The (100) surface of YNbAsO in P4/nmm (9.8 Å film) was studied in TM, where its work function equals 3.75 eV.
Within HSE06, the (110) surface of Sc<sub>8</sub>C<sub>2</sub>N<sub>3</sub> in C2/m (11.0 Å film) is found to have a work function of 3.26 eV.
The (100) surface of CsVSSe2 in P-1 (10.9 Å film) was studied in PBEsol (remark: doubtful), where its work function equals 3.75 eV.
Within LDA, the (010) surface of Sc<sub>3</sub>SiSe<sub>2</sub> in C2/c (5.7 Å film) is found to have a work function of 4.11 eV.